Simulation summary

We ran PBE+D3(BJ) on In4Te2SeS in P3m1, no. 156 ((0001) plane strained biaxially by -2%) and found that its strain perpendicular to the (0001) plane is 1.413 %.
We ran DFT (PBE) on hexagonal La2O2S in P-3m1, no. 164 ((0001) plane strained biaxially by +0.75%) and found that its strain perpendicular to the (0001) plane is -0.639 %.
When TaNbCo4 in P-3m1, no. 164 ((0001) plane strained biaxially by -2%) is calculated with DFT (PBE), the strain perpendicular to the (0001) plane is 1.583 %.
We ran DFT (PBE) on Cd2SeTe in P3m1 (+3% biaxial strain in the (0001) plane) and found that its strain perpendicular to the (0001) plane is -2.298 %.